Simulation summary

With PBE, we obtain for zinc-blende SiGe (F-43m) a formation energy of 0.04 eV per atom.
With PBEsol, we obtain for cubic ScPb2TaO6 (Fm-3m) a volume of 13.3 Å³ per atom.
Calculations on LiInTe2 (R-3m) with PBE+SOC (remark: doubtful) yield a density of states within about 0.4 eV of the Fermi level of 0.263 states/eV per atom.
With PBE, we obtain for Mo2TiN3 (P2/m) a density of 7.809 g/cm³, a mean distance to the nearest neighbour of 2.121 Å, a lattice constant a of 5.312 Å, a lattice constant b of 2.968 Å, a lattice constant c of 7.604 Å and a β of the conventional cell of 91.37 °.